DFT results

[PBEsol+DMFT] FeNi4 (I4/m): maximum long-time d-shell magnetic moment in the paramagnetic phase = 2.454 Bohr magnetons, largest instantaneous d-shell magnetic moment = 2.707 Bohr magnetons